With r2SCAN+rVV10, we obtain for VLaS<sub>4</sub> (No. 2) a highest magnetic moment on any atom of 1.60 μB, a spontaneous magnetization of 0.00 T and a Fermi-level spin polarization magnitude of 13 %. With r2SCAN+rVV10, we obtain for Ni2Co3V3B9N9Cl16 (P3m1) (remark: the magnetic order is undecided) a highest magnetic moment on any atom of 2.62 μB, a spontaneous magnetization of 0.07 T and a magnetic energy difference ΔE = E<sub>other</sub> − E<sub>FM</sub> (lowest-energy other order) of -19.2 meV per magnetic atom. With DFT (r2SCAN), we obtain for Mo<sub>2</sub>HfO<sub>5</sub> (No. 12) a highest magnetic moment on any atom of 0.49 μB, a spontaneous magnetization of 0.00 T and a magnetic energy difference ΔE = E<sub>other</sub> − E<sub>FM</sub> (lowest-energy other order) of -4 meV per magnetic atom. With DFT (r2SCAN), we obtain for Pd<sub>5</sub>Ni<sub>3</sub>Te (No. 38) a highest magnetic moment on any atom of 1.03 μB, a spontaneous magnetization of 0.00 T, a Fermi-level spin polarization magnitude of 0.00 % and a magnetic energy difference ΔE = E<sub>other</sub> − E<sub>FM</sub> (lowest-energy other order) of -5 meV per magnetic atom. With r2SCAN+U, we obtain for TiGd<sub>3</sub>O<sub>6</sub> (No. 119) (remark: the magnetic order is undecided) a highest magnetic moment on any atom of 6.91 μB, a spontaneous magnetization of 0.00 T and a magnetic energy difference ΔE = E<sub>other</sub> − E<sub>FM</sub> (lowest-energy other order) of -2 meV per magnetic atom. Calculations on Cs<sub>2</sub>FeO<sub>4</sub> (cesium ferrate(VI)) (No. 62) with r2SCAN+U (remark: the magnetic order is undecided) yield a highest magnetic moment on any atom of 1.43 μB, a spontaneous magnetization of 0.16 T and a magnetic energy difference ΔE = E<sub>other</sub> − E<sub>FM</sub> (lowest-energy other order) of 0.0 meV per magnetic atom. Calculations on Rh<sub>3</sub>GaFeCu<sub>3</sub>O<sub>9</sub> (No. 156) with hybrid DFT (HSE06) (remark: the magnetic order is undecided) yield a highest magnetic moment on any atom of 3.67 μB, a spontaneous magnetization of 0.00 T and a magnetic energy difference ΔE = E<sub>other</sub> − E<sub>FM</sub> (lowest-energy other order) of -345 meV per magnetic atom. Calculations on PdFe<sub>2</sub>Sb<sub>6</sub> (No. 4) with r2SCAN+rVV10 yield a highest magnetic moment on any atom of 1.54 μB, a spontaneous magnetization of 0.00 T, a Fermi-level spin polarization magnitude of 0.00 % and a magnetic energy difference ΔE = E<sub>other</sub> − E<sub>FM</sub> (lowest-energy other order) of -43 meV per magnetic atom.